When the Ti<sub>4</sub>Ru<sub>5</sub>Sn(101) surface (space group P4/mmm, tetragonal) (9.0 Å film) is calculated with r2SCAN, the DOS within ~0.2 eV of E<sub>F</sub> is 0.411 states/eV per atom.
We ran HSE06 on the (110) surface of LaTa2Fe3 (space group P4/mmm) (10.7 Å film) and found that its DOS within ~0.2 eV of E<sub>F</sub> is 0.513 states/eV per atom, its spin polarization around the Fermi energy is -1.33 % and its maximum local spin moment is 2.800 Bohr magnetons.